Compound, Symmetry, Case, Theory, Remark, Work function φ [eV], lab value
Pd4RhTi5, P4/mmm, "(101) slab, 8.4 Å film", rVV10, -, 4.21, -
C49 TiSi2, -, "(110) slab, 17.0 Å film", HSE06, -, 3.31, TiSi2 (Fddd): work function = 3.95 eV
W5Mo, C2/m, "(110) surface, 6.0 Å film", PBEsol, -, 4.27, -
perovskite RuYO3, -, "(100) slab, 11.6 Å film", r2SCAN, doubtful, 4.26, -
RhMnSrGe2, -, "film with its surfaces parallel to the (100) planes, about 8 Å thick, with Fe for the outermost Mn", PBEsol, -, 3.86, -
MgTaPt2, P4/mmm, "(110) surface, 12.1 Å film", r2SCAN+SOC, -, 4.52, -
CoAg3Zn4, P4/mmm, "(110) surface, 6.0 Å film", HSE06, -, 4.22, -
GaRuV, I4mm, "(110) slab, 10.6 Å film", PBEsol, -, 4.75, -
Zr3Ni2Si4, C2/m, "(010) surface, 7.8 Å film", PBEsol, -, 4.40, -
MoSrF6, Fm-3m, "(001) slab, 13.0 Å film", r2SCAN, "doubtful: the run may have ended in a false, metastable or unconverged electronic or spin state", 4.98, -
TiZrHfTe6, Cm, "nanosheet, 1 layer", r2SCAN+D3(BJ), -, 4.91, -
RhPtGe, F-43m, "(110) surface, 8.1 Å film", r2SCAN, -, 4.91, -
SnRh2Y3, -, "film with its surfaces parallel to the (101) planes, about 10 Å thick (on the ordered crystal's own axes), with Ir for the outermost Rh", PBEsol, -, 3.44, -
Fe2CaSiP, -, "film with its surfaces parallel to the (100) planes, about 8 Å thick", PBEsol, -, 3.94, -
Ni8Ru, I4/mmm, "(100) slab, 11.2 Å film", r2SCAN, -, 4.45, -
CuPdIrTi, F-43m, "(110) slab, 4.3 Å film", HSE12s, "doubtful: the cells may differ in a second way, such as a distortion that only some of them made, so their differences needn't come from the stated change", 4.52, -
NiFe2B, Pnma, "(100) slab, 7.9 Å film", r2SCAN, -, 4.19, -
SnAgDy, P6_3mc, "(10-10) slab, 4.1 Å film", r2SCAN, -, 3.97, -
Rh3Ru4, P6_3/m, "(0001) slab, 6.4 Å film", PBEsol, -, 5.26, -
Ir4TiSc3, P4/mmm, "(110) slab, 4.4 Å film", r2SCAN, -, 3.95, -
CoPSe, Pbca, "(001) slab, 5.5 Å film", PBEsol, -, 4.91, -
PdIrGe, P4/nmm, "(100) slab, 9.6 Å film", r2SCAN, -, 5.02, -
Sn2VNb4, R-3m, "(0001) slab, 13.1 Å film", PBEsol, -, 4.00, -
Y2MgSe3, I4/mmm, "(110) slab, 11.2 Å film", HSE12s, -, 2.73, -
GaTi2C MAX phase, -, "(10-10) slab, 10.5 Å film", r2SCAN, -, 3.82, -
VHf2S4Te2, -, "neutral S vacancy (next to 1 Hf and 2 V) in a sheet, 27-atom cell", r2SCAN, -, 5.34, -
YFe2GeP, I4mm, "(100) surface, 5.8 Å film", HSE06, doubtful, 3.85, -
Ba6NiCu, P-31c, "(10-10) surface, 13.2 Å film", SG4, -, 2.28, -
MoZr2B6, P6/mmm, "(10-10) slab, 18.6 Å film", HSE06, -, 4.15, -
PtTe5, P2/m, "(100) slab, 5.1 Å film", rVV10, -, 5.02, -
Sc5MnCu4, P4/mmm, "(110) surface, 6.7 Å film", LDA, -, 3.61, -
Pt8PdCu2, C2/m, "(001) surface, 11.8 Å film", HSE06, -, 5.23, -